| compound | case | theory | remark | log10 of the forward rate per vacant site (s⁻¹) from the gas at a reactant partial pressure of 1 Torr and 25 °C | log10 of the forward rate per vacant site (s⁻¹) from the gas at a reactant partial pressure of 1 Torr and 250 °C | log10 of the forward rate per vacant site (s⁻¹) from the gas at a reactant partial pressure of 1 Torr and 600 °C | log10(k/s⁻¹) for barrier crossing from the adsorbed state at 25 °C | log10(k/s⁻¹) for barrier crossing from the adsorbed state at 250 °C | log10(k/s⁻¹) for barrier crossing from the adsorbed state at 600 °C |
|---|---|---|---|---|---|---|---|---|---|
| H-Si(111) surface with each top Si atom singly terminated | etch step (*Si)GeH2(OH) + H2O(g) → *SiH + GeH2(OH)2(g) (H2O breaking the last Ge-Si back bond), in-plane cell area of 1.15 nm² | transition-state theory on HSE06-D3(BJ)//r²SCAN+rVV10 with a ωB97M-V cluster correction | r2SCAN+rVV10 missed its lab check on barriers; the reference surface relaxed to a lower form | -23.9 | -12.7 | -6.6 | -19.3 | -6.2 | 0.8 |